gas-phase dissociative ionization e⁻ + ZnMe(nPr) → ZnMe + nPr⁺ (rearranged) + 2 e⁻ / r2SCAN-D4//ωB97X-D3(BJ) (remark: not checked against measurements) / thermochemical threshold energy at 0 K 9.93 eV
the gas-phase dissociative electron attachment e⁻ + ReH4 → ReH3⁻ + H / ωB97M-V//ωB97X-D3(BJ) (remark: not checked against measurements) / thermochemical threshold energy at 0 K 1.41 eV